ordered InSb₀.₁₂₅P₀.₁₂₅As₀.₇₅ in Cm was studied in DFT-PBEsol (remark: doubtful: it includes the strain energy of another functional's geometry), where its mixing energy relative to In₄PAs₃ and In₄SbAs₃ in the Cm structure equals 4.342 meV atom⁻¹.